| crystal | space group | case | functional | remark | result |
|---|---|---|---|---|---|
| alpha-Zr | P63/mmc | (11-20) surface, 4.8 Å film | DFT (r2SCAN) | - | mean distance to the closest neighbouring atom 3.021 Å; geometric slab thickness excluding atomic radii 3.029 Å; shortest interatomic distance 3.021 Å |
| (001) LiGe surface | I4$_{1}$/amd, #141 | 11.4 Å slab | DFT (PBE) | doubtful | average DOS within approximately ±0.2 eV of the Fermi level 0.193 states/eV per atom |
| Hf6ZrTiN8 | Fm-3m | - | DFT (PBE) | - | cell volume per atom 11.5 A^3/atom |
| BaSrZr$_{2}$O$_{6}$ | R3m, #160 | - | DFT (PBEsol) | doubtful | hole conductivity effective mass (directional harmonic mean) 1.288 m_e |
| Li$_{6}$O$_{2}$ClBr | P4/mmm, #123 | neutral Br on the Cl site (Br$_{\mathrm{Cl}}$), 40-atom simulation cell | DFT (PBEsol) | - | computed largest spacing between adjacent energy levels near the Fermi level 4.396 eV; computed HOMO-LUMO gap 4.396 eV |
| TaSn2S3Se3 | Cm | - | PBE+D3(BJ) | - | a-axis lattice constant 13.40 Å; b 3.613 Å; c-axis length 8.861 Å; crystal density 5.944 g/cc; mean distance to the closest neighbouring atom 2.566 Å; β angle of the conventional unit cell 101.9 degrees |
| ullmannite (nickel antimony sulfide) | - | (001) face, 5.9 Å slab | DFT (PBEsol) | - | average DOS within approximately ±0.2 eV of the Fermi level 0.618 states/eV per atom |
| Al3GaN4 | P-43m | - | DFT (PBEsol) | - | speed of sound (shear waves, polycrystal) 5.371 km/s; Debye temperature from elastic wave velocities 806.3 K |